First-principles data

KLaTi2O6 (space group P4/mmm)
functional: GW (G0W0 from PBE)
computed minimum vertical band gap: 3.420 eV

CdSnO2 (space group P4mm)
functional: PBE+D3(BJ)
volumetric mass density: 6.543 g/cm3
mean distance to the closest neighbouring atom: 2.214 Å
lattice constant a: 3.951 Å
average distance from the Cd site to its 4 nearest neighbors: 2.239 Å

AgCuGa2Se4 (space group I-4), ε_biax = +2% in the (001) plane, all other strains zero
functional: SevenNet-l3i5 (machine-learned potential)
elastic strain energy: 6.682 meV per atom
mean in-plane normal stress in the tension-positive convention: 2.114 GPa

c-boron phosphide, (001) in-plane biaxial strain of +0.8%
functional: GFN1-xTB (tight binding)
computed electronic band gap: 2.0 eV
experimental value: unstrained BP (adamantine, F-43m): band gap = 2.0 eV (300 K)